| compound | space group | system | method | remark | result |
|---|---|---|---|---|---|
| HfZrCrMo3 | R3m | - | PBEsol | - | polycrystalline longitudinal sound velocity 5.394 km/s; shear sound speed (polycrystalline) 2.550 km/s; Debye temperature ΘD from the average sound velocity 333.0 K |
| trigonal Al2Ge | No. 164 | - | LDA | - | D(E) averaged from about 0.2 eV below to about 0.2 eV above EF 0.348 states/eV per atom; average Fermi velocity 10.85 10⁵ m/s |
| monoclinic PbTi10Si | No. 12 | - | HSE12s | - | volume per atom 17.1 Å3/atom |
| tetragonal Al4GaP2As3 | No. 119 | uniaxial [110] strain of +1.5%, laterally clamped | PBEsol | - | lowest optical-branch frequency at the BZ center (negative for an imaginary mode) 72.11 cm-1; average high-frequency dielectric constant 9.613; long-wavelength index of refraction (isotropic average) 3.100 |
| cubic MoMgSrCaO6 | No. 216 | - | MS0 | - | E_form -2.78 eV per atom |
| tetragonal GaCa2Sr | No. 123 | - | LDA | - | lowest optical-branch frequency at the BZ center (negative for an imaginary mode) 62.25 cm-1 |
| K2NiF4-type dibarium stannate | - | uniaxial [001] strain of +1%, laterally clamped | mBEEF | - | E_strain 0.581 meV atom⁻¹; stress along the uniaxial loading direction (positive for tension) 1.696 GPa |
| cubic PtZnTiMg | No. 216 | - | PBEsol | without LO-TO splitting | maximum zone-center phonon frequency (no LO-TO splitting) 300 cm-1 |
| cubic GaCe3N | No. 221 | - | PBEsol+SOC | - | D(E) averaged from about 0.2 eV below to about 0.2 eV above EF 2.150 states/eV per atom; highest spin moment of any atom 0.466 μ_B; highest atom-resolved orbital moment mL in absolute value 0.238 μ_B |
| Mg4Rh3Ni | R-3m | - | LDA | - | volume per atom 14.0 Å3/atom |
| tetragonal CaSrO2 | No. 141 | -1.5% uniaxial deformation along [110] | r²SCAN | - | lattice parameter along the a axis 4.974 Å; c-axis length 9.953 Å; crystal density 4.309 g/cm³; mean nearest-neighbour distance 2.413 Å; distance from strontium to the closest atom in its first coordination shell 2.489 Å; d_max from Sr to its first coordination shell 2.589 Å |
| orthorhombic Au4Ca3SrSb4 | No. 42 | - | r²SCAN | - | D(E) averaged from about 0.4 eV below to about 0.4 eV above EF 0.250 states/eV per atom; highest zone-center phonon frequency of the computed cell 184.6 cm-1 |
| tetragonal Mg2Na2PSb | No. 99 | - | PBEsol | doubtful | average high-frequency dielectric constant 8.412; long-wavelength index of refraction (isotropic average) 2.900 |
| ZrZnAg2 | I-4m2 | - | PET-OMAD-S (machine-learned potential) | - | lowest optical-branch frequency at the BZ center (negative for an imaginary mode) 124.6 cm-1 |
| orthorhombic ZnCd2Te3 | No. 44 | - | r²SCAN | - | theoretical Eg 1.28 eV |
| tetragonal AgEuSeF | No. 129 | - | PET-OMat-S (machine-learned potential) | - | lowest optical-branch frequency at the BZ center (negative for an imaginary mode) 35.84 cm-1 |
| monoclinic CuRhTe4 | No. 10 | - | PBEsol | - | volume per atom 23.7 Å3/atom |
| CoCuAg8 | Cmmm | - | HSEsol | not the ground state | magnetic moment per atom 0.20 μB/atom |
| orthorhombic CaCs2I3Cl | No. 71 | - | PET-MAD-S 1.6 (machine-learned potential) | - | isotropic shear modulus μ (Hill approximation) 6.46 GPa; Young's modulus (Voigt–Reuss–Hill average) 16.64 GPa; highest zone-center phonon frequency of the computed cell 256.4 cm-1; E_mix (ref. Cs2CaI4 and Cs2CaCl4, both I4/mmm) -18.87 meV atom⁻¹; Poisson's ratio νH in the Hill approximation 0.288; polycrystalline longitudinal sound velocity 2.428 km/s |
| monoclinic Sb4S5 | No. 4 | - | r2SCAN+D3(BJ) | - | E_form -0.25 eV per atom |
| orthorhombic ZnRb2O2 | No. 72 | - | PBEsol | - | E_form -1.30 eV per atom |
| trigonal RhNaKRbH6 | No. 156 | - | rev-vdW-DF2 | - | theoretical Eg^dir 2.802 eV |
| cubic zinc dioxide | - | (001) plane strained biaxially by +1% | PBEsol | - | volume per atom 9.7 Å3/atom |
| SrSnSeO6 | P312 | - | PET-OMat-S (machine-learned potential) | - | isotropic shear modulus μ (Hill approximation) 45.47 GPa; Young's modulus (Voigt–Reuss–Hill average) 117.0 GPa; elastic stiffness constant C11 209.9 GPa; elastic stiffness constant C12 97.23 GPa; elastic stiffness constant C13 42.67 GPa; elastic stiffness constant C33 108.2 GPa |